DFT results

two H at a single O vacancy site in amorphous In Ga Zn oxide with In, Ga and Zn in the atomic ratio 1:1:2 (site-averaged) was studied in HISS (remark: a learned potential made the glass; not checked against measurements), where its reaction energy per H for filling the vacancy from H2 gas (negative = favorable), charge state 0 when empty and 0 when filled, Fermi level at the CBM equals 0.00 eV and its reaction energy per H for filling the vacancy from H2 gas (negative = favorable), charge state +2 when empty and 0 when filled, Fermi level at the CBM equals -0.63 eV. an O vacancy with one H inside, in amorphous InZnO (cation ratio In:Zn = 1:5) (site-averaged) was studied in DD-PBE0 (remark: a learned potential made the glass; not checked against measurements), where its reaction energy per H for filling the vacancy from H2 gas (negative = favorable), charge state 0 when empty and +1 when filled, Fermi level at the CBM equals -0.41 eV and its reaction energy per H for filling the vacancy from H2 gas (negative = favorable), charge state +2 when empty and +1 when filled, Fermi level at the CBM equals -0.81 eV. an O vacancy holding one H in amorphous InGaZnO4 (mean over 4 sites with 3 In + 1 Zn around the site) was studied in HSE06 hybrid DFT (remark: a learned potential made the glass; not checked against measurements), where its reaction energy per H for filling the vacancy from H2 gas (negative = favorable), charge state 0 when empty and +1 when filled, Fermi level at the CBM equals 0.06 eV and its reaction energy per H for filling the vacancy from H2 gas (negative = favorable), charge state +2 when empty and +1 when filled, Fermi level at the CBM equals -0.88 eV. Within DD-PBE0, two H trapped at one O vacancy in amorphous In–Ga–O with an In:Ga cation ratio of 1:1 (site-averaged) (remark: a learned potential made the glass; not checked against measurements) is found to have a reaction energy per H for filling the vacancy from H2 gas (negative = favorable), charge state 0 when empty and 0 when filled, Fermi level at the CBM of 0.04 eV and a reaction energy per H for filling the vacancy from H2 gas (negative = favorable), charge state +2 when empty and 0 when filled, Fermi level at the CBM of -0.39 eV. Within HSE06 hybrid DFT, two H trapped at one O vacancy in amorphous In–Zn–O with an In:Zn cation ratio of 1:2 (site-averaged) (remark: a learned potential made the glass; not checked against measurements) is found to have a reaction energy per H for filling the vacancy from H2 gas (negative = favorable), charge state 0 when empty and 0 when filled, Fermi level at the CBM of 0.37 eV and a reaction energy per H for filling the vacancy from H2 gas (negative = favorable), charge state +2 when empty and 0 when filled, Fermi level at the CBM of 0.19 eV. Within HSE06 (relaxed in HSE06), single hydrogen atom at an oxygen vacancy site in amorphous In-Ga-Zn oxide, cation ratio In:Ga:Zn = 4:1:1 (site-averaged) (remark: a learned potential made the glass; not checked against measurements) is found to have a reaction energy per H for filling the vacancy from H2 gas (negative = favorable), charge state 0 when empty and +1 when filled, Fermi level at the CBM of -0.54 eV and a reaction energy per H for filling the vacancy from H2 gas (negative = favorable), charge state +2 when empty and +1 when filled, Fermi level at the CBM of 0.07 eV. Within DD-PBE0, two H trapped at one O vacancy in amorphous In–Ga–O with an In:Ga cation ratio of 1:5 (site-averaged) (remark: a learned potential made the glass; not checked against measurements) is found to have a reaction energy per H for filling the vacancy from H2 gas (negative = favorable), charge state 0 when empty and 0 when filled, Fermi level at the CBM of 0.03 eV and a reaction energy per H for filling the vacancy from H2 gas (negative = favorable), charge state +2 when empty and 0 when filled, Fermi level at the CBM of -0.80 eV. single hydrogen atom at an oxygen vacancy site in amorphous In-Ga-Zn oxide, cation ratio In:Ga:Zn = 2:3:1 (site-averaged) was studied in HISS (remark: a learned potential made the glass; not checked against measurements), where its reaction energy per H for filling the vacancy from H2 gas (negative = favorable), charge state 0 when empty and +1 when filled, Fermi level at the CBM equals -0.04 eV and its reaction energy per H for filling the vacancy from H2 gas (negative = favorable), charge state +2 when empty and +1 when filled, Fermi level at the CBM equals -0.87 eV.